Computed values

BaYMg₁₇ (space group R3m) by r²SCAN → density 2.22 g/cm³, energy above competing phases 15 meV/atom, cohesive energy 1.90 eV/atom, states at Fermi level 0.48 per eV per atom
ScNiAsO (space group P4/nmm) by r²SCAN → bulk modulus 107 GPa
La₂Zn₅In (space group Amm2) by GGA-PBEsol → net magnetic moment 0.00 μB/atom
Ga2Ge2O7 (space group C2/c) by r²SCAN → net magnetic moment 0.00 μB/atom
Ti₃Sn₂O₁₀ (space group Cmm2), Sb at the Sn position (Sb_Sn) by the study of a defect in HSE06 (with r2SCAN's lattice and size correction) → defect's donor level by HSE06, below the conduction-band bottom 0.48 eV, defect's deepest level by HSE06, from the nearer band edge 0.48 eV
Y₅Sb₄S (space group C2/m) by r²SCAN (remark: 100% if the elements aren't told apart) → share of the equilibrium shape on its main form of face 68 %
BaVN2 (space group Cmce) by r2SCAN+rVV10 → shear modulus 35 GPa, Young's modulus 93 GPa
BaSiO₃ (space group P2₁/c) by r²SCAN → formation energy -3.22 eV/atom; vs experiment: BaSiO3 (P212121): formation enthalpy = -1623.6 kJ/mol (298 K)